Computed values

polar orthorhombic HfO2 (Pca21), Mg_Hf-C_O pair, energetically preferred configuration in each charge state by HSE06 (remark: the supercell may bias an open shell's anisotropy; not checked against measurements) → strain derivative of the defect formation energy, dE_f/dε, for biaxial tension in the (001) plane, q = +1, EF at the VBM -37 meV/%, dE^f/dε under [100] uniaxial tension, charge state +1, EF = EV 29 meV/%
θ-Al2O3, V_Al-F_O pair, energetically preferred configuration in each charge state by r²SCAN (remark: the supercell may bias an open shell's anisotropy; not checked against measurements) → biaxial strain coefficient of the formation energy, (001) plane, tensile strain positive, charge state q = 0 129 meV/%, strain coefficient of the formation energy for uniaxial stress along [100], tension positive, charge state q = 0 -23 meV/%
β-Ga2O3, point defect Li_Ga, energetically preferred configuration in each charge state by DD-r2SCAN (remark: the supercell may bias an open shell's anisotropy; not checked against measurements) → strain derivative of the defect formation energy, dE_f/dε, for biaxial tension in the (001) plane, q = -1, EF at the VBM -28 meV/%, dE^f/dε under [100] uniaxial tension, charge state -1, EF = EV -10 meV/%